Computed values

* a-HfO2 with F coverage of 6.7 nm⁻², reacted ClF3 (split into ClF2 (on Hf) and F (on Hf)), adsorbed at a surface density of 0.84 × 10¹⁴ per cm²: r²SCAN on r²SCAN+rVV10 geometries (remark: one small patch, and a learned potential made the glass; the surface is metastable, as it has a lower form; other products may be lower) vacuum level (VL) shift due to the adsorbate, referenced to the adsorbate-free surface 0.56 eV
* hydroxylated hexagonal La2O3(0001), with 10.0 OH per nm², adsorbed product of the step O-AlMe(OiPr)* + H2O → O-Al(OH)(OiPr)* + CH4 (earlier: AlMe2(OiPr) monomer binds at O-H and loses Me as CH4), coverage 0.83 per nm²: r²SCAN on r²SCAN+rVV10 geometries (remark: one of several forms of this termination; the surface is metastable, as it has a lower form; the product may have lower forms) vacuum level (VL) shift due to the adsorbate, referenced to the adsorbate-free surface 0.19 eV
* hydroxylated wurtzite ZnO(0001), with 5.6 bridging OH per nm², reacted Cl2 (split into Cl (on Zn) and Cl (on O and Zn)), coverage 0.92 per nm²: r²SCAN on r²SCAN+rVV10 geometries (remark: the slab has an unscreened polarization field; other products may be lower) vacuum level (VL) shift due to the adsorbate, referenced to the adsorbate-free surface 1.53 eV
* dimerized Ge(100) (2×1) fully covered by OH/H pairs, one per dimer, with the OH groups in line along one side of the row, reacted ZrCl4 (split into Cl3HOZr (with OH from the slab, on O) and Cl (on Ge)), adsorbed at a surface density of 0.78 × 10¹⁴ per cm²: r²SCAN on r²SCAN+rVV10 geometries (remark: other products may be lower) vacuum level (VL) shift due to the adsorbate, referenced to the adsorbate-free surface 0.96 eV
* SiO2(0001) (α-quartz, 9.7 geminal silanols/nm²), intact adsorbed SiF2, adsorbed at a surface density of 0.70 × 10¹⁴ per cm²: r²SCAN on r²SCAN+rVV10 geometries vacuum level (VL) shift due to the adsorbate, referenced to the adsorbate-free surface 0.34 eV
* bare AlN(10-10) surface, reacted B2H6 (rearranged), adsorbed at a surface density of 1.08 × 10¹⁴ per cm²: r²SCAN on r²SCAN+rVV10 geometries (remark: other products may be lower) vacuum level (VL) shift due to the adsorbate, referenced to the adsorbate-free surface 0.28 eV
* pristine (101) facet of anatase TiO2, intact adsorbed Cl2, adsorbed at a surface density of 0.86 × 10¹⁴ per cm²: r²SCAN on r²SCAN+rVV10 geometries vacuum level (VL) shift due to the adsorbate, referenced to the adsorbate-free surface -0.26 eV
* bare, unpassivated (001) surface of the monoclinic polymorph of ZrO2, reacted acetylacetone (enol) (split into C5H7O2 (on Zr) and H (on O)), adsorbed at a surface density of 0.93 × 10¹⁴ per cm²: r²SCAN on r²SCAN+rVV10 geometries (remark: the surface is metastable, as it has a lower form; other products may be lower) vacuum level (VL) shift due to the adsorbate, referenced to the adsorbate-free surface -1.19 eV